Computed values

According to scalar-relativistic MP2, a neutral Rh atom interacting with a neutral Tl atom in vacuum (head-on approach along the lowest potential curve found, at the stated c.m. energy) (remark: not checked against measurements; lacks spin-orbit coupling, which matters here; far from CCSD(T), as second order isn't enough) has a distance of closest approach (at 1 eV) of 1.922 Å, a distance of closest approach (at 3 eV) of 1.859 Å and a distance of closest approach (at 10 eV) of 1.715 Å.
According to r2SCAN molecular dynamics, the recoil ejection of SiF from the surface of (2×1)-reconstructed Si(100) surface with one H per dimer atom, of which 3.4 per nm² are then replaced with F (entire SiF fragment knocked perpendicularly away from the surface, initially held by 3 Si–Si bonds with its Si atom 1.51 Å lower than the highest atom, lateral cell area 1.18 nm², 0 K) (remark: not checked against measurements) has an outward kinetic energy left to the SiF once it has escaped (estimated after a recoil of 8.689 eV) of 0.32 eV and an outward kinetic energy left to the SiF once it has escaped (estimated after a recoil of 9.254 eV) of 1.13 eV.
According to r2SCAN+rVV10, Ti-doped polar orthorhombic Hf0.5Zr0.5O2 (Pca2₁) with Ti on 6.25% of cation sites (ε_biax = +2%, (111) film, one Hf15Zr15Ti2O64 SQS, monodomain, axes: 1 long, 3 along P (P = 0 in fluorite)) has a clamped-ion piezoelectric constant e33 of 0.61 C/m², an internal-strain part of the piezoelectric constant e33 of -2.53 C/m² and a clamped-ion elastic constant C33 of 427 GPa.
According to HSE06 hybrid DFT, As on Ga's site in α-Ga2O3 [R-3c] (neutral) has a distance from As to O (the 4th nearest O) of 2.18 Å, a stretching force constant between As and O (the 4th nearest O) of 0.0 eV/Å², a distance from As to O (the 5th nearest O) of 2.20 Å, a stretching force constant between As and O (the 5th nearest O) of -0.2 eV/Å², a distance from As to O (the 6th nearest O) of 2.22 Å and a stretching force constant between As and O (the 6th nearest O) of -0.1 eV/Å².
According to r2SCAN+rVV10, HfO2 (polar orthorhombic Pca2₁) doped with Gd on 6.25% of the cation sublattice and charge-balanced by vacancies on 1.56% of O sites (film orientation (111), +2% biaxial strain, Hf30Gd2O63 simulation cell, one quasi-random structure) has an effective coordination number of Gd of 6.4, a mean bond length of Gd of 2.309 Å, an effective coordination number of Hf of 6.5, a mean bond length of Hf of 2.137 Å, an effective coordination number of O of 3.3 and a mean bond length of O of 2.144 Å.
At the HSE06 hybrid DFT level, H in an interstitial position adjacent to a vacant Sr site in tetragonal strontium titanate [I4/mcm, No. 140] (charge 0, spin 1/2, about C1 symmetry, nucleus: O with 2 Ti at 1.88 to 2.09 Å and 2 Sr at 2.67 to 2.68 Å, 2.66 Å from the atom with the most spin) (remark: this charge is never the stable one; some of the distortion may be the host's own) shows an isotropic ¹⁷O hyperfine coupling a of -9.89 MHz, an axial ¹⁷O hyperfine coupling b (A∥ = a + 2b) of -12.0 MHz, a quadrupole coupling eQVzz/h of ¹⁷O of -1.72 MHz, a field-gradient asymmetry η of 0.74, a net spin on the atom (in its Voronoi cell) of 0.070 electrons and a net s spin on the atom (in its PAW sphere) of 0.002 electrons.
According to HSE06 ΔSCF on r2SCAN+rVV10 geometries, AlN(0001), with NH2 on three in four of the top Al atoms and NH3 on the rest (remark: its lab check passed, but had no case like this; the slab has an unscreened polarization field; its calibration, in a metal, may not carry over) has a core-level Al 2p3/2 binding energy (interior line, about 6 Å deep, from the vacuum level, calibrated to one measured line) of 77.35 eV.
According to ωB97X-D3(BJ), the gas-phase abstraction Ru(cymene)(tmm) + H → Ru(cyclo[C(C(CH3)2)CHCHC(CH3)CHCH])(tmm) + H2 (cymene: p-cymene, tmm: trimethylenemethane) has an activation entropy at 298 K and 1 bar (from separated reactants, doublet path) of -95.5 J/(mol K) and a zero-point contribution to the activation enthalpy (from separated reactants, doublet path) of -7.4 kJ/mol.